Relaxed structures from a DFT study of interstitial Cu at the coherent twin boundary on (111) in BAs (F-43m); a rotation twin

They can include metastable forms, forms that only their symmetry keeps from distorting, and reference structures, such as a clean host or a free molecule. Many lattices were held, and may come from another functional. Learned potentials proposed many of the starting structures, and made any amorphous part.

A periodic cell with the fault and a point defect at one site (144 As, 144 B and 1 Cu atoms, charge +1), relaxed in r2SCAN:
289
Lattice="10.1538 -5.8623 0 0 11.7246 0 0 0 33.2042" pbc="T T T"
As 5.075 -2.929 2.039
As 8.455 -2.925 2.032
As 0 0 2.037
As 3.392 0.003 2.033
As 6.769 0 2.042
As 1.699 2.937 2.033
As 5.079 2.933 2.039
As 8.46 2.923 2.033
As 0 5.86 2.039
As 3.385 5.863 2.042
As 6.761 5.866 2.033
As 1.694 8.786 2.033
B 6.767 -3.906 2.729
B 1.698 -0.98 2.702
B 5.079 -0.978 2.736
B 8.462 -0.975 2.736
B 0 1.961 2.702
B 3.388 1.956 2.729
B 6.768 1.954 2.736
B 1.693 4.887 2.736
B 5.076 4.885 2.736
B 8.456 4.882 2.703
B 0 7.813 2.729
B 3.387 7.816 2.736
As 6.743 -3.893 4.801
As 1.759 -1.015 4.76
As 5.086 -0.976 4.811
As 8.456 -0.97 4.811
As 6.766 1.946 4.811
As 0 2.031 4.76
As 3.411 1.969 4.8
As 8.396 4.848 4.761
As 1.698 4.893 4.811
As 5.068 4.886 4.811
As 0 7.786 4.801
As 3.388 7.808 4.811
B 8.409 -4.855 5.489
B 3.416 -1.972 5.516
B 6.772 -1.948 5.511
B 1.746 1.008 5.489
B 5.081 0.972 5.511
B 8.456 0.976 5.511
B 0 3.945 5.517
B 3.383 3.914 5.511
B 6.738 3.89 5.517
B 1.699 6.839 5.511
B 5.073 6.834 5.511
B 0 9.71 5.489
Cu 0.005 0.002 6.178
As 8.399 -4.849 7.633
As 3.389 -1.957 7.586
As 6.763 -1.946 7.584
As 1.755 1.013 7.634
As 5.087 0.978 7.584
As 8.457 0.968 7.584
As 0 3.914 7.586
As 3.391 3.916 7.584
As 6.764 3.905 7.586
As 1.696 6.83 7.584
As 5.067 6.84 7.584
As 0 9.698 7.633
B 5.079 -2.933 8.283
B 8.457 -2.9 8.294
B 0 0 8.333
B 3.414 -0.012 8.294
B 6.769 0 8.282
B 5.074 2.929 8.283
B 8.436 2.911 8.295
B 1.697 2.963 8.294
B 0 5.865 8.283
B 3.385 5.862 8.282
B 6.74 5.85 8.294
B 1.717 8.774 8.294
As 5.079 -2.932 10.378
As 8.461 -2.923 10.386
As 0 0 10.406
As 3.392 -0.004 10.386
As 6.769 0 10.377
As 1.693 2.94 10.386
As 5.075 2.93 10.378
As 8.454 2.927 10.386
As 0 5.865 10.378
As 3.385 5.862 10.377
As 6.762 5.858 10.386
As 1.699 8.789 10.386
B 8.456 -4.882 11.074
B 3.389 -1.957 11.077
B 6.767 -1.952 11.074
B 1.698 0.98 11.074
B 5.08 0.977 11.075
B 8.46 0.974 11.075
B 0 3.913 11.077
B 3.386 3.91 11.075
B 6.764 3.905 11.077
B 1.693 6.836 11.075
B 5.074 6.84 11.075
B 0 9.764 11.074
As 8.459 -4.884 13.143
As 3.386 -1.955 13.144
As 6.768 -1.953 13.143
As 1.694 0.978 13.143
As 5.078 0.978 13.143
As 8.461 0.976 13.143
As 0 3.91 13.145
As 3.386 3.909 13.143
As 6.767 3.907 13.144
As 1.692 6.838 13.143
As 5.075 6.84 13.143
As 0 9.768 13.144
B 6.767 -3.907 13.83
B 1.693 -0.977 13.828
B 5.077 -0.976 13.831
B 8.46 -0.977 13.831
B 0 1.955 13.828
B 3.386 1.955 13.83
B 6.769 1.953 13.831
B 1.693 4.885 13.831
B 5.076 4.886 13.831
B 8.46 4.885 13.828
B 0 7.814 13.83
B 3.384 7.816 13.831
As 6.769 -3.908 15.901
As 1.692 -0.977 15.901
As 5.077 -0.977 15.902
As 8.461 -0.977 15.902
As 0 1.954 15.901
As 3.385 1.955 15.901
As 6.769 1.954 15.902
As 1.692 4.886 15.902
As 5.077 4.886 15.902
As 8.462 4.886 15.901
As 0 7.816 15.901
As 3.384 7.817 15.902
B 5.077 -2.931 16.589
B 8.461 -2.931 16.589
B 0 0 16.588
B 3.385 0 16.588
B 6.769 0 16.59
B 1.692 2.931 16.589
B 5.077 2.932 16.589
B 8.461 2.931 16.589
B -0.001 5.862 16.589
B 3.384 5.863 16.59
B 6.769 5.863 16.589
B 1.692 8.794 16.588
As 5.077 -2.931 18.66
As 8.461 -2.931 18.66
As 0 0 18.66
As 3.384 0 18.66
As 6.769 0 18.66
As 1.692 2.931 18.66
As 5.076 2.932 18.66
As 8.461 2.932 18.66
As 0 5.863 18.66
As 3.384 5.863 18.66
As 6.769 5.863 18.66
As 1.692 8.794 18.66
B 8.461 -4.885 19.348
B 3.384 -1.954 19.348
B 6.769 -1.954 19.348
B 1.692 0.977 19.348
B 5.076 0.978 19.348
B 8.461 0.978 19.348
B -0.001 3.909 19.348
B 3.384 3.909 19.348
B 6.769 3.909 19.348
B 1.692 6.84 19.348
B 5.077 6.84 19.348
B 0 9.771 19.348
As 8.461 -4.885 21.419
As 3.384 -1.953 21.419
As 6.769 -1.954 21.419
As 1.692 0.978 21.419
As 5.077 0.978 21.419
As 8.461 0.978 21.419
As 0 3.909 21.419
As 3.384 3.909 21.419
As 6.769 3.909 21.419
As 1.692 6.84 21.419
As 5.077 6.84 21.419
As 0 9.771 21.419
B 6.769 -3.908 22.108
B 1.692 -0.976 22.108
B 5.077 -0.976 22.107
B 8.461 -0.976 22.108
B 0 1.955 22.107
B 3.384 1.955 22.107
B 6.769 1.955 22.107
B 1.692 4.886 22.107
B 5.077 4.886 22.108
B 8.461 4.886 22.107
B 0 7.817 22.107
B 3.384 7.817 22.107
As 6.769 -3.907 24.177
As 1.692 -0.976 24.177
As 5.077 -0.976 24.177
As 8.461 -0.976 24.177
As 0 1.955 24.177
As 3.384 1.955 24.177
As 6.769 1.955 24.177
As 1.692 4.886 24.177
As 5.077 4.886 24.177
As 8.461 4.886 24.177
As 0 7.818 24.177
As 3.384 7.817 24.177
B 5.077 -2.93 24.867
B 8.461 -2.93 24.867
B -0.001 0.001 24.867
B 3.384 0.001 24.867
B 6.769 0.001 24.867
B 1.692 2.932 24.867
B 5.076 2.932 24.867
B 8.461 2.932 24.867
B 0 5.863 24.867
B 3.384 5.863 24.867
B 6.769 5.863 24.867
B 1.692 8.795 24.867
As 5.077 -2.93 26.959
As 8.461 -2.93 26.959
As 0 0.001 26.959
As 3.384 0.001 26.959
As 6.769 0.001 26.959
As 1.692 2.932 26.959
As 5.077 2.932 26.959
As 8.461 2.932 26.959
As 0 5.863 26.959
As 3.384 5.863 26.959
As 6.769 5.863 26.959
As 1.692 8.794 26.959
B 6.769 -3.907 27.654
B 1.692 -0.976 27.654
B 5.077 -0.976 27.653
B 8.462 -0.976 27.653
B 0 1.955 27.654
B 3.384 1.955 27.654
B 6.769 1.955 27.653
B 1.692 4.886 27.653
B 5.077 4.886 27.653
B 8.461 4.886 27.654
B 0 7.818 27.654
B 3.384 7.818 27.653
As 6.768 -3.907 29.721
As 1.692 -0.976 29.721
As 5.076 -0.976 29.72
As 8.461 -0.977 29.72
As 0 1.955 29.721
As 3.385 1.955 29.721
As 6.769 1.955 29.72
As 1.692 4.886 29.72
As 5.077 4.886 29.72
As 8.461 4.886 29.721
As 0 7.817 29.721
As 3.384 7.817 29.72
B 8.461 -4.885 30.41
B 3.384 -1.953 30.41
B 6.768 -1.953 30.41
B 1.692 0.978 30.41
B 5.078 0.978 30.409
B 8.461 0.977 30.41
B 0 3.909 30.41
B 3.385 3.91 30.41
B 6.769 3.909 30.409
B 1.692 6.839 30.41
B 5.076 6.84 30.41
B 0 9.771 30.41
As 8.46 -4.884 32.481
As 3.385 -1.954 32.48
As 6.767 -1.952 32.48
As 1.693 0.978 32.481
As 5.079 0.979 32.48
As 8.461 0.975 32.48
As 0 3.909 32.48
As 3.386 3.91 32.48
As 6.769 3.909 32.48
As 1.692 6.838 32.48
As 5.075 6.841 32.48
As 0 9.769 32.481
B 5.076 -2.93 33.171
B 8.459 -2.929 33.167
B 0 0.001 33.17
B 3.388 0.002 33.168
B 6.769 0.001 33.173
B 1.695 2.934 33.168
B 5.078 2.932 33.171
B 8.461 2.929 33.168
B 0 5.862 33.171
B 3.385 5.863 33.173
B 6.766 5.864 33.168
B 1.693 8.791 33.168

A periodic cell with the fault and a point defect at one site (144 As, 144 B and 1 Cu atoms, charge +1), relaxed in r2SCAN:
289
Lattice="10.1538 -5.8623 0 0 11.7246 0 0 0 33.2042" pbc="T T T"
B 5.091 -2.938 0.005
B 8.462 -2.926 -0.003
B 3.389 -0.001 -0.003
B 1.693 2.936 -0.003
B 5.066 2.925 0.004
B 8.458 2.93 -0.003
B 0.001 5.879 0.006
B 6.766 5.861 -0.003
B 1.697 8.792 -0.003
As 5.082 -2.934 2.074
As 8.463 -2.929 2.07
As 0 0.001 2.067
As 3.386 -0.001 2.07
As 6.769 0.001 2.067
As 1.692 2.933 2.07
As 5.072 2.929 2.073
As 8.46 2.932 2.07
As 0 5.869 2.074
As 3.385 5.863 2.067
As 6.769 5.861 2.07
As 1.694 8.794 2.07
B 6.773 -3.909 2.759
B 1.693 -0.977 2.755
B 5.079 -0.978 2.756
B 8.462 -0.974 2.756
B 0 1.955 2.755
B 3.383 1.953 2.758
B 6.768 1.954 2.756
B 1.692 4.888 2.756
B 5.076 4.885 2.756
B 8.462 4.886 2.755
B 0 7.821 2.759
B 3.387 7.816 2.756
As 6.771 -3.909 4.829
As 1.692 -0.976 4.827
As 5.077 -0.977 4.827
As 8.461 -0.976 4.828
As 0 1.954 4.827
As 3.384 1.954 4.829
As 6.769 1.954 4.827
As 1.692 4.886 4.828
As 5.077 4.885 4.827
As 8.462 4.886 4.827
As 0 7.819 4.829
As 3.385 7.816 4.827
B 8.462 -4.885 5.515
B 3.385 -1.954 5.514
B 6.77 -1.954 5.515
B 1.692 0.977 5.515
B 5.077 0.977 5.515
B 8.462 0.978 5.515
B 0 3.909 5.514
B 3.384 3.909 5.515
B 6.769 3.909 5.514
B 1.692 6.84 5.515
B 5.077 6.84 5.515
B 0 9.772 5.515
As 8.462 -4.885 7.585
As 3.385 -1.954 7.584
As 6.769 -1.954 7.584
As 1.692 0.977 7.585
As 5.077 0.977 7.584
As 8.461 0.978 7.584
As 0 3.909 7.584
As 3.384 3.908 7.584
As 6.769 3.909 7.584
As 1.692 6.84 7.584
As 5.077 6.84 7.584
As 0 9.771 7.585
B 5.077 -2.931 8.273
B 8.462 -2.931 8.273
B 0 0 8.274
B 3.385 0 8.273
B 6.769 0 8.273
B 1.692 2.932 8.273
B 5.077 2.932 8.273
B 8.462 2.932 8.273
B 0 5.863 8.273
B 3.385 5.863 8.273
B 6.769 5.863 8.273
B 1.692 8.794 8.273
As 5.077 -2.931 10.365
As 8.462 -2.931 10.365
As 0 0 10.365
As 3.385 0 10.365
As 6.769 0 10.365
As 1.692 2.931 10.365
As 5.077 2.931 10.365
As 8.462 2.932 10.365
As 0 5.863 10.365
As 3.385 5.863 10.365
As 6.769 5.863 10.365
As 1.692 8.794 10.365
B 8.462 -4.885 11.058
B 3.385 -1.954 11.058
B 6.769 -1.954 11.058
B 1.692 0.977 11.058
B 5.077 0.977 11.058
B 8.461 0.977 11.058
B 0 3.909 11.058
B 3.384 3.908 11.058
B 6.769 3.908 11.058
B 1.692 6.84 11.058
B 5.077 6.839 11.058
B 0 9.771 11.058
As 8.462 -4.885 13.126
As 3.385 -1.954 13.126
As 6.77 -1.954 13.126
As 1.692 0.977 13.126
As 5.077 0.977 13.126
As 8.462 0.978 13.126
As 0 3.909 13.126
As 3.385 3.909 13.126
As 6.769 3.908 13.126
As 1.693 6.84 13.126
As 5.077 6.84 13.126
As 0 9.771 13.126
B 6.77 -3.908 13.814
B 1.693 -0.977 13.814
B 5.077 -0.977 13.814
B 8.462 -0.977 13.814
B 0 1.955 13.814
B 3.384 1.954 13.814
B 6.769 1.954 13.814
B 1.692 4.886 13.814
B 5.077 4.885 13.814
B 8.461 4.885 13.814
B 0 7.817 13.814
B 3.385 7.817 13.814
As 6.77 -3.908 15.884
As 1.693 -0.977 15.884
As 5.078 -0.977 15.884
As 8.462 -0.976 15.884
As 0 1.955 15.885
As 3.385 1.954 15.884
As 6.769 1.954 15.884
As 1.693 4.886 15.884
As 5.077 4.885 15.884
As 8.462 4.886 15.884
As 0 7.817 15.884
As 3.385 7.817 15.884
B 5.078 -2.931 16.573
B 8.462 -2.93 16.573
B 0 0 16.574
B 3.385 0 16.573
B 6.769 0 16.574
B 1.692 2.932 16.573
B 5.076 2.931 16.573
B 8.461 2.931 16.573
B 0 5.864 16.573
B 3.385 5.863 16.574
B 6.769 5.862 16.573
B 1.693 8.793 16.573
As 5.079 -2.932 18.643
As 8.462 -2.93 18.643
As 0 0 18.644
As 3.386 0 18.644
As 6.769 0 18.645
As 1.693 2.932 18.644
As 5.075 2.93 18.643
As 8.461 2.931 18.643
As 0 5.865 18.643
As 3.385 5.862 18.645
As 6.768 5.862 18.643
As 1.693 8.793 18.644
B 8.461 -4.885 19.331
B 3.387 -1.956 19.33
B 6.769 -1.954 19.335
B 1.693 0.978 19.332
B 5.077 0.977 19.335
B 8.461 0.977 19.335
B 0 3.911 19.33
B 3.384 3.908 19.335
B 6.767 3.907 19.33
B 1.693 6.84 19.335
B 5.077 6.839 19.335
B 0 9.77 19.331
As 8.459 -4.884 21.401
As 3.39 -1.957 21.399
As 6.77 -1.954 21.406
As 1.695 0.979 21.401
As 5.077 0.976 21.406
As 8.461 0.977 21.406
As 0 3.915 21.399
As 3.384 3.909 21.406
As 6.764 3.905 21.399
As 1.693 6.84 21.406
As 5.077 6.839 21.406
As 0 9.768 21.401
B 6.768 -3.908 22.096
B 1.699 -0.981 22.079
B 5.078 -0.977 22.097
B 8.461 -0.976 22.097
B 0 1.962 22.079
B 3.385 1.955 22.096
B 6.768 1.953 22.097
B 1.692 4.886 22.097
B 5.076 4.885 22.097
B 8.455 4.882 22.078
B 0 7.815 22.096
B 3.385 7.816 22.097
As 1.71 -0.987 24.142
As 0 1.975 24.142
As 8.444 4.875 24.141
As 6.767 -3.907 24.167
As 5.079 -0.978 24.169
As 8.462 -0.975 24.168
As 3.387 1.955 24.167
As 6.768 1.953 24.168
As 1.693 4.887 24.169
As 5.075 4.884 24.168
As 0 7.814 24.166
As 3.387 7.815 24.168
B 0.001 0 24.734
B 5.077 -2.931 24.864
B 8.458 -2.93 24.86
B 3.387 0.002 24.86
B 6.769 0 24.864
B 1.696 2.932 24.86
B 5.077 2.931 24.865
B 8.462 2.927 24.859
B 0 5.862 24.864
B 3.385 5.862 24.864
B 6.766 5.865 24.859
B 1.692 8.79 24.859
As 10.15 5.859 26.788
As 5.079 -2.933 26.959
As 8.454 -2.923 26.956
As 3.395 0.001 26.956
As 6.769 0 26.96
As 1.698 2.939 26.957
As 5.074 2.929 26.96
As 8.457 2.92 26.955
As 0 5.865 26.959
As 3.385 5.862 26.96
As 6.758 5.864 26.955
As 1.696 8.782 26.956
B 10.152 -3.877 27.642
B 8.436 4.87 27.638
B 1.718 10.73 27.641
B 6.771 -3.909 27.661
B 5.082 -0.982 27.662
B 8.463 -0.97 27.662
B 3.382 1.953 27.661
B 6.763 1.952 27.662
B 1.691 4.892 27.662
B 5.072 4.881 27.662
B 0 7.818 27.66
B 3.391 7.814 27.662
Cu 0.02 0.019 29.02
As 6.764 -3.905 29.732
As 5.106 -0.98 29.734
As 8.452 -0.95 29.734
As 6.753 1.936 29.734
As 3.389 1.957 29.732
As 1.704 4.913 29.734
As 5.053 4.881 29.734
As 0 7.81 29.731
As 3.403 7.796 29.734
As 10.151 -3.751 29.795
As 8.342 4.815 29.785
As 1.823 10.668 29.792
B 6.785 -1.954 30.435
B 5.07 0.967 30.435
B 8.455 0.991 30.435
B 3.372 3.908 30.435
B 5.086 6.827 30.435
B 1.701 6.854 30.435
B 8.439 -4.868 30.452
B 3.484 -2.009 30.471
B 1.715 0.991 30.452
B 6.68 3.858 30.467
B 0.002 4.025 30.472
B 0.003 9.742 30.452
As 8.46 -4.883 32.518
As 3.402 -1.963 32.532
As 6.773 -1.953 32.509
As 1.695 0.979 32.518
As 5.076 0.975 32.508
As 8.459 0.981 32.509
As 0.001 3.929 32.533
As 3.382 3.91 32.508
As 6.755 3.9 32.53
As 1.695 6.843 32.509
As 5.079 6.837 32.508
As 0.001 9.768 32.518
B 0.001 0.001 33.198
B 6.77 0.001 33.198
B 3.385 5.863 33.198

A periodic cell with the fault and a point defect at one site (144 As, 144 B and 1 Cu atoms, charge +1), relaxed in r2SCAN:
289
Lattice="10.1538 -5.8623 0 0 11.7246 0 0 0 33.2042" pbc="T T T"
As 8.459 -2.93 2.041
As 3.384 -0.022 2.011
As 6.77 -0.001 2.041
As 10.151 0.001 2.041
As 1.672 2.942 2.011
As 5.095 2.942 2.011
As 8.463 2.932 2.041
As 3.384 5.864 2.041
As 6.77 5.863 2.041
As 10.151 5.861 2.041
As 1.691 8.791 2.041
As 5.076 8.791 2.041
B 3.384 1.954 2.598
B 6.769 -3.908 2.736
B 10.15 -3.909 2.731
B 5.079 -0.979 2.731
B 8.462 -0.978 2.737
B 6.772 1.953 2.731
B 1.691 4.889 2.731
B 5.077 4.888 2.731
B 8.46 4.885 2.737
B -0.001 7.816 2.736
B 3.384 7.818 2.737
B 1.689 10.746 2.731
As 3.382 1.952 4.623
As 6.769 -3.908 4.811
As 10.143 -3.905 4.806
As 5.079 -0.988 4.806
As 8.463 -0.978 4.811
As 6.779 1.957 4.807
As 1.683 4.893 4.807
As 5.085 4.892 4.807
As 8.46 4.884 4.811
As 0 7.816 4.811
As 3.384 7.818 4.811
As 1.69 10.736 4.806
B 3.385 -1.953 5.508
B 6.775 -1.956 5.507
B 1.668 0.963 5.48
B 5.101 0.962 5.481
B 8.466 0.973 5.507
B 0.001 3.908 5.508
B 3.384 3.937 5.482
B 6.768 3.908 5.508
B 10.148 3.906 5.507
B 1.693 6.845 5.507
B 5.076 6.845 5.507
B 8.457 6.836 5.507
Cu 3.393 1.963 6.836
As 6.786 -1.974 7.582
As 10.148 -1.95 7.581
As 1.573 0.908 7.637
As 5.202 0.903 7.64
As 8.488 0.974 7.582
As 6.775 3.912 7.581
As 10.139 3.889 7.582
As 3.384 4.056 7.641
As 8.437 6.836 7.582
As 1.682 6.864 7.582
As 5.088 6.865 7.582
As 3.385 9.764 7.581
B 5.085 -2.919 8.285
B 8.469 -2.943 8.285
B 6.864 -0.053 8.318
B 3.387 -0.028 8.303
B 1.67 2.947 8.303
B 5.101 2.945 8.303
B 8.456 2.92 8.285
B 10.065 5.811 8.317
B 0.015 5.863 8.285
B 6.757 5.863 8.285
B 3.386 5.972 8.319
B 1.685 8.806 8.285
As 5.081 -2.926 10.38
As 8.465 -2.935 10.38
As 3.386 -0.002 10.39
As 6.788 -0.009 10.401
As 1.692 2.933 10.39
As 5.08 2.933 10.39
As 8.461 2.928 10.38
As 0.006 5.863 10.38
As 3.386 5.883 10.402
As 6.766 5.863 10.38
As 10.139 5.853 10.4
As 1.691 8.798 10.38
B 3.386 -1.956 11.077
B 6.775 -1.961 11.082
B 1.689 0.975 11.073
B 5.083 0.975 11.073
B 8.472 0.978 11.082
B -0.001 3.91 11.077
B 3.386 3.914 11.074
B 6.772 3.91 11.077
B 10.151 3.901 11.082
B 1.689 6.848 11.082
B 5.083 6.848 11.082
B 8.454 6.84 11.082
As 8.46 -4.884 13.149
As 3.386 -1.954 13.145
As 6.772 -1.956 13.149
As 1.691 0.976 13.144
As 5.081 0.976 13.144
As 8.466 0.978 13.149
As 0.001 3.909 13.145
As 3.386 3.912 13.144
As 6.771 3.909 13.145
As 1.692 6.843 13.149
As 5.08 6.843 13.149
As 0 9.768 13.149
B 6.771 -3.908 13.838
B 1.693 -0.978 13.831
B 5.079 -0.978 13.832
B 8.463 -0.977 13.834
B 0 1.955 13.832
B 3.386 1.955 13.826
B 6.772 1.955 13.831
B 1.693 4.887 13.832
B 5.079 4.887 13.832
B 8.462 4.886 13.834
B 0.001 7.817 13.838
B 3.386 7.818 13.834
As 6.77 -3.908 15.907
As 1.693 -0.977 15.903
As 5.078 -0.977 15.903
As 8.463 -0.977 15.905
As 0.001 1.954 15.903
As 3.386 1.954 15.9
As 6.77 1.954 15.903
As 1.694 4.886 15.903
As 5.078 4.886 15.903
As 8.462 4.886 15.904
As 0.001 7.817 15.907
As 3.386 7.817 15.905
B 5.078 -2.93 16.592
B 8.463 -2.931 16.592
B 0.001 0 16.59
B 3.385 0.001 16.589
B 6.77 0 16.59
B 1.693 2.931 16.589
B 5.078 2.931 16.589
B 8.462 2.931 16.592
B 0.001 5.863 16.592
B 3.386 5.863 16.591
B 6.77 5.863 16.592
B 1.693 8.794 16.592
As 5.078 -2.93 18.662
As 8.463 -2.931 18.662
As 0.001 0 18.662
As 3.385 0.001 18.661
As 6.77 0.001 18.662
As 1.694 2.931 18.661
As 5.077 2.931 18.661
As 8.462 2.932 18.662
As 0.001 5.863 18.662
As 3.385 5.863 18.662
As 6.77 5.862 18.662
As 1.693 8.794 18.662
B 8.462 -4.885 19.349
B 3.385 -1.953 19.349
B 6.77 -1.954 19.35
B 1.693 0.977 19.349
B 5.077 0.977 19.349
B 8.462 0.977 19.349
B 0.001 3.908 19.349
B 3.385 3.909 19.349
B 6.769 3.908 19.349
B 1.693 6.84 19.349
B 5.077 6.84 19.35
B 0 9.771 19.349
As 8.462 -4.885 21.42
As 3.385 -1.953 21.42
As 6.77 -1.954 21.42
As 1.692 0.977 21.42
As 5.077 0.978 21.42
As 8.462 0.977 21.42
As 0.001 3.908 21.42
As 3.385 3.908 21.42
As 6.769 3.908 21.42
As 1.693 6.84 21.42
As 5.077 6.84 21.42
As 0 9.771 21.42
B 6.769 -3.908 22.108
B 1.692 -0.977 22.108
B 5.077 -0.977 22.108
B 8.462 -0.977 22.108
B 0 1.954 22.108
B 3.384 1.954 22.108
B 6.769 1.954 22.108
B 1.692 4.886 22.108
B 5.077 4.885 22.108
B 8.461 4.885 22.108
B 0 7.817 22.108
B 3.385 7.817 22.108
As 6.769 -3.908 24.177
As 1.692 -0.977 24.177
As 5.077 -0.977 24.177
As 8.461 -0.977 24.177
As 0 1.954 24.177
As 3.384 1.954 24.178
As 6.769 1.954 24.177
As 1.692 4.886 24.177
As 5.077 4.886 24.177
As 8.461 4.886 24.177
As 0 7.817 24.177
As 3.384 7.817 24.177
B 5.076 -2.931 24.867
B 8.461 -2.931 24.867
B 0 0 24.866
B 3.384 0 24.867
B 6.769 0 24.866
B 1.692 2.931 24.867
B 5.076 2.931 24.867
B 8.461 2.931 24.867
B -0.001 5.863 24.867
B 3.384 5.862 24.866
B 6.769 5.863 24.867
B 1.692 8.794 24.867
As 5.076 -2.932 26.958
As 8.46 -2.931 26.959
As -0.001 0 26.958
As 3.384 0 26.959
As 6.768 0 26.958
As 10.152 0 26.959
As 1.691 2.931 26.959
As 5.076 2.931 26.959
As 8.461 2.931 26.959
As 3.384 5.862 26.958
As 6.769 5.863 26.959
As 1.691 8.793 26.958
B 6.768 -3.908 27.653
B 10.152 -3.908 27.652
B 1.691 -0.977 27.652
B 5.076 -0.977 27.652
B 8.46 -0.976 27.652
B 3.384 1.954 27.653
B 6.769 1.954 27.652
B 1.691 4.886 27.652
B 5.076 4.886 27.652
B 8.462 4.886 27.652
B -0.001 7.817 27.653
B 3.384 7.815 27.652
As 6.768 -3.908 29.721
As 10.151 -3.908 29.719
As 5.076 -0.978 29.719
As 8.458 -0.976 29.718
As 3.383 1.954 29.72
As 6.769 1.954 29.719
As 10.153 1.954 29.721
As 1.69 4.886 29.719
As 5.076 4.886 29.719
As 8.462 4.886 29.719
As 3.383 7.814 29.718
As 1.691 10.746 29.719
B 8.46 -4.885 30.41
B 6.768 -1.954 30.41
B 10.15 -1.952 30.405
B 1.69 0.976 30.407
B 5.077 0.976 30.407
B 8.46 0.977 30.41
B 3.383 3.91 30.407
B 6.771 3.91 30.405
B 1.691 6.839 30.41
B 5.076 6.839 30.41
B -0.001 9.77 30.41
B 3.383 9.767 30.405
As 8.46 -4.885 32.482
As 6.767 -1.954 32.482
As 10.146 -1.951 32.473
As 1.688 0.975 32.476
As 5.078 0.975 32.476
As 8.46 0.978 32.482
As 3.383 3.911 32.476
As 6.774 3.912 32.473
As 1.69 6.839 32.482
As 5.076 6.839 32.482
As -0.001 9.77 32.482
As 3.383 9.763 32.473
B 8.459 -2.931 33.172
B 3.384 -0.009 33.152
B 6.769 -0.001 33.173
B 10.152 0.001 33.172
B 1.684 2.936 33.152
B 5.083 2.935 33.152
B 8.462 2.932 33.172
B 3.384 5.863 33.173
B 6.769 5.863 33.172
B 10.152 5.862 33.173
B 1.691 8.792 33.172
B 5.076 8.792 33.172
